tetragonal YC2, dilute substitutional Ti on the Y site (Ti_Y)
functional: r2SCAN
remark: with a chemical potential of -1.24 eV for the replaced atom
solution energy relative to the elemental solute: 0.68 eV

V2La3N6 (No. 139), dilute substitutional B on the N site (B_N)
functional: r2SCAN
remark: with a chemical potential of -1.93 eV for the replaced atom
solution energy relative to the elemental solute: 1.55 eV

bct In, dilute Ag dopant
functional: r2SCAN
remark: it replaces In
solution energy relative to the elemental solute: 0.15 eV
ΔH_sol at saturation: 0.35 eV
volume change ΔV: -12.0 Å³ per solute atom

Pd2Si (P-62m), dilute Cr solute
functional: r2SCAN
remark: it replaces Pd; with a chemical potential of -1.02 eV for the replaced atom
solution energy relative to the elemental solute: -0.14 eV

SnGe7 (No. 215), dilute As dopant
functional: r2SCAN
remark: it replaces Sn; with a chemical potential of 0.0 eV for the replaced atom
solution energy relative to the elemental solute: 0.26 eV

CoSn3 (Cmce), dilute Rh solute
functional: r2SCAN
remark: it replaces Co; with a chemical potential of 0.0 eV for the replaced atom
solution energy relative to the elemental solute: -1.39 eV

CoB (No. 62), dilute substitutional O on the B site (O_B)
functional: r2SCAN
remark: with a chemical potential of -0.57 eV for the replaced atom
solution energy relative to the elemental solute: 2.24 eV

CuAl2-type Fe2B, dilute substitutional C on the B site (C_B)
functional: r2SCAN
remark: with a chemical potential of -0.73 eV for the replaced atom
solution energy relative to the elemental solute: 1.16 eV

Sn2CuSr (No. 63), dilute As dopant
functional: r2SCAN
remark: it replaces Sn; with a chemical potential of -0.27 eV for the replaced atom
solution energy relative to the elemental solute: -0.64 eV

stannite Cu2HgSnSe4 (I-42m), dilute Mn solute
functional: r2SCAN
remark: it replaces Hg; with a chemical potential of -0.16 eV for the replaced atom
solution energy relative to the elemental solute: -1.40 eV

Pt3NiSi4 (No. 11), dilute P dopant
functional: r2SCAN
remark: it replaces Si; with a chemical potential of -0.37 eV for the replaced atom
solution energy relative to the elemental solute: 0.16 eV

B2 RuAl (Pm-3m), dilute Co solute
functional: r2SCAN
remark: it replaces Ru; with a chemical potential of -0.44 eV for the replaced atom
solution energy relative to the elemental solute: -0.01 eV

Heusler Co2MnGa (Fm-3m), dilute Sr solute
functional: r2SCAN
remark: it replaces Mn; with a chemical potential of -0.34 eV for the replaced atom
solution energy relative to the elemental solute: 4.72 eV

α-WB (I41/amd), dilute C solute on B's site
functional: r2SCAN
remark: with a chemical potential of -0.72 eV for the replaced atom
solution energy relative to the elemental solute: 2.38 eV

TiSi (Cmcm), dilute Mg solute
functional: r2SCAN
remark: it replaces Ti; with a chemical potential of -1.52 eV for the replaced atom
solution energy relative to the elemental solute: 0.74 eV

Pb3Zr5S (No. 193), dilute Si dopant
functional: r2SCAN
remark: it replaces S; with a chemical potential of -3.92 eV for the replaced atom
solution energy relative to the elemental solute: -1.83 eV